Computed values

Ta<sub>2</sub>Ru<sub>3</sub>In (P4/mmm, no. 123), neutral Ta monovacancy, calculated in a cell of 24 atoms by r²SCAN+SOC → density of states N(E) averaged over approximately E<sub>F</sub> ± 0.4 eV 0.215 states/eV per atom
La<sub>2</sub>Pd<sub>3</sub>TiGe<sub>4</sub> (P-4m2, no. 115), neutral Pd monovacancy (4-fold site), calculated in a cell of 30 atoms by WC → density of states N(E) averaged over approximately E<sub>F</sub> ± 0.4 eV 0.553 states/eV per atom
(100)-oriented Zr<sub>8</sub>Au surface (I4/mmm, no. 139), 9.6 Å thick by DFT-r2SCAN → average nearest-neighbor distance 2.975 Å, z<sub>max</sub> − z<sub>min</sub> of the slab's atomic positions 7.811 Å, minimum nearest-neighbour distance 2.767 Å
Ru<sub>3</sub>Co<sub>5</sub>Ni<sub>2</sub> (Cm, no. 8) by MACE-MPA-0 (machine-learned potential) → bulk modulus 224 GPa
Al<sub>3</sub>B<sub>3</sub>P<sub>4</sub>As<sub>2</sub> (Cm, no. 8), In on the B site (next to 1 As and 3 P), sublattice concentration 1/6 by PET-MAD-S 1.6 (machine-learned potential) → substitution energy E<sub>sub</sub> -0.46 eV
(100)-oriented ordered Mg<sub>0.4</sub>Zn<sub>0.6</sub>S<sub>0.2</sub>Se<sub>0.8</sub> surface (Imm2, no. 44), 8.0 Å thick by DFT-PBEsol → surface energy per unit area 0.44 J/m²
Sc3Ir2Ni (P4/mmm) by DFT-PBEsol → lowest optical-branch frequency at the BZ center (negative for an imaginary mode) 79.83 cm-1
ordered MoReS<sub>3.5</sub>Se<sub>0.5</sub> (Pm, no. 6), neutral native Se interstitial, calculated in a cell of 24 atoms by rev-vdW-DF2 (remark: doubtful: the cells may differ in a second way, such as a distortion that only some of them made, so their differences needn't come from the stated change) → density of states N(E) averaged over approximately E<sub>F</sub> ± 0.4 eV 0.354 states/eV per atom
(11-20)-oriented LaIrZn surface (P-6m2, no. 187), 10.8 Å thick by DFT (LDA) → density of states N(E) averaged over approximately E<sub>F</sub> ± 0.2 eV 0.487 states/eV per atom
Pd<sub>5</sub>Au (Cmmm, no. 65) by SG4 → density of states N(E) averaged over approximately E<sub>F</sub> ± 0.2 eV 1.846 states/eV per atom
NiAu<sub>2</sub>Zn (P4/mmm, no. 123), neutral Au antisite on the Ni site, 32-atom cell, μ<sub>i</sub> = μ<sub>i</sub>(pure element) by DFT-r2SCAN → formation enthalpy -0.04 eV
ordered Cd<sub>0.5</sub>Zn<sub>0.5</sub>S (P-4m2, no. 115) by DFT-HSE06 → lattice parameter a 3.979 Å, lattice constant c 11.41 Å, crystal density 4.446 g/cm³, average nearest-neighbor distance 2.430 Å, minimum nearest-neighbour distance 2.371 Å
PtRh<sub>3</sub>Al<sub>4</sub> (Im-3m, no. 229) by SOGGA → atomic volume 13.4 Å³ per atom
ordered Ag<sub>2</sub>Si<sub>0.5</sub>Ge<sub>0.5</sub>S<sub>3</sub> (Cm, no. 8) by PET-OMAD-S (machine-learned potential) → bulk modulus 60 GPa
(0001)-oriented Fe surface (R-3m, no. 166), 13.5 Å thick by AM05 → calculated bandgap energy 0.00 eV [expt.: bulk Fe (phase not stated): band gap 0 eV (a metal, no gap)]
K<sub>2</sub>Mo<sub>2</sub>O<sub>7</sub> (P-1, no. 2), N on the O site (site 3 of 7), sublattice concentration 1/28 by DFT-PBEsol → total magnetic moment per cell 1 μ_B, max. atomic spin moment m<sub>s</sub> 0.560 μ_B